First-principles data

Calculations on HfSn3Si2Ge2O16 in Pmm2 with MACE-MPA-0 (machine-learned potential) yield an incompressibility of 209 GPa.